Simulation summary

Crystal & System & Method & Remark & Reaction energy of the ligand's uptake [eV] \\
\hline
α-AlF$_{3}$(01$\bar{1}$2) (CN = 5 site) & reaction Al* + en(g) → Al(en)* (en = ethylenediamine) at a top Al atom (originally bonded to 5 F), simulation cell with a 1.92 nm² cross-section parallel to the surface & RPBE//r2SCAN+rVV10 & not checked against measurements & -1.82 \\
chlorine-terminated m-HfO$_{2}$($\bar{1}$11) with a Cl surface density of 9.2 nm⁻² & reaction Hf* + Cl* + Hhfac(g) → Hf(hfac)* + HCl(g) at a top Hf atom (originally bonded to 4 O and 3 Cl), simulation cell with a 1.31 nm² cross-section parallel to the surface & rev-vdW-DF2//r2SCAN+rVV10 & not checked against measurements; includes the strain of a crowded layer; may include a rearrangement of the surface & -1.01 \\
HfF$_{4}$ (amorphous) & reaction Hf* + F* + HCl(g) → HfCl* + HF(g) at a top Hf atom (originally bonded to 6 F), simulation cell with a 1.39 nm² cross-section parallel to the surface & r2SCAN+rVV10 & not checked against measurements; one site of one small amorphous model & 0.19 \\
(10$\bar{1}$4) NiCl$_{2}$ surface & reaction Ni* + Cl* + Hhfac(g) → Ni(hfac)* + HCl(g) at a top Ni atom (originally bonded to 5 Cl), simulation cell with a 1.44 nm² cross-section parallel to the surface & HSE06-D3(BJ)//r2SCAN+rVV10 & not checked against measurements & 0.54 \\
clean m-ZrO$_{2}$($\bar{1}$11) & reaction Zr(OCH3)2* + CH3OH(g) → Zr(OCH3)3* + H* (on O) at a top Zr atom (originally bonded to 6 O), simulation cell with a 1.33 nm² cross-section parallel to the surface & RPBE//r2SCAN+rVV10 & not checked against measurements; a state may be metastable & 0.00 \\
amorphous Al2O3 with 7.2 F per nm² & reaction Al(hfac)* + F* + Hhfac(g) → Al(hfac)2* + HF(g) at a top Al atom (originally bonded to 2 O and 2 F), 1.11 nm² cell & r2SCAN+rVV10 & not checked against measurements; a state may be metastable; crowded by its periodic images; one patch of a glass that a learned potential made; the surface is metastable, as it has a lower form & -0.14 \\
β-ZrF$_{4}$(100) with one added ZrF$_{4}$ unit & reaction Zr(CH3)2* + F* + Al(CH3)3(g) → Zr(CH3)3* + AlF(CH3)2(g) at the added Zr atom (originally bonded to 6 F), simulation cell with a 1.54 nm² cross-section parallel to the surface & ωB97M-V//r2SCAN+rVV10 & not checked against measurements & 0.76 \\
bare bixbyite In2O3(111) & reaction In(CF3COO)2* + CF3COOH(g) → In(CF3COO)3* + H* (on O) at a top In atom (originally bonded to 5 O), 1.78 nm² cell & HSE06-D3(BJ)//r2SCAN+rVV10 & not checked against measurements; a state may be metastable & -1.71 \\
ZrF$_{4}$ (amorphous) & reaction Zr(CH3)* + F* + Al(CH3)3(g) → Zr(CH3)2* + AlF(CH3)2(g) at a top Zr atom (originally bonded to 6 F), simulation cell with a 1.39 nm² cross-section parallel to the surface & rev-vdW-DF2//r2SCAN+rVV10 & not checked against measurements; one site of one small amorphous model & 0.26 \\
surface-fluorinated wurtzite ZnO(10$\bar{1}$0), θ(F) = 11.9 nm⁻² & reaction Zn(tfac)* + F* + Htfac(g) → Zn(tfac)2* + HF(g) (tfac = trifluoroacetylacetonate) at a top Zn atom (originally bonded to 4 F and 1 O), simulation cell with a 1.34 nm² cross-section parallel to the surface & rev-vdW-DF2//r2SCAN+rVV10 & not checked against measurements; the surface is metastable, as it has a lower form & -0.29 \\
five-coordinate site of GaF$_{3}$(01$\bar{1}$2) & reaction GaCl2* + F* + HCl(g) → GaCl3* + HF(g) at a top Ga atom (originally bonded to 5 F), simulation cell with a 2.01 nm² cross-section parallel to the surface & r2SCAN+rVV10 & not checked against measurements; a state may be metastable & 0.74 \\
(0001) LaF$_{3}$ surface & reaction La(C2H5)2* + F* + Zn(C2H5)2(g) → La(C2H5)3* + ZnF(C2H5)(g) at a top La atom (originally bonded to 9 F), simulation cell with a 1.33 nm² cross-section parallel to the surface & r2SCAN+rVV10 & not checked against measurements; a state may be metastable & 3.16 \\